DFT results

otherwise Cl-covered Si(001)-2×1, reaction Si(SiH3)4(g) → Si(SiH3)3* + SiH3* (dissociative adsorption) at the two atoms of one dimer (bare Si and bare Si), 2.36 nm² cell by r²SCAN+rVV10 (remark: not checked against measurements) => pre-reaction adsorption energy (negative = energetically favorable) -1.13 eV, E_rxn of the product vs. separated reactants -2.01 eV
a-SiO2 with 4.1 OH/nm², reaction O-SiCl3* + H2O → O-SiCl2(OH)* + HCl (co-reactant's ligand exchange; following O-H* + SiCl4 → O-SiCl3* + HCl; the grafted Si is bonded to one O of the surface), lateral cell area of 1.45 nm² by ωB97M-V//r²SCAN+rVV10 with a CCSD(T) cluster correction (remark: not checked against measurements; one patch of a glass that a learned potential made) => ΔE_ads before reaction (negative if bound) -0.51 eV, overall reaction energy, from separated reactants to separated products -0.18 eV, pre-desorption reaction energy, from separated reactants to adsorbed products -0.49 eV, product desorption energy 0.31 eV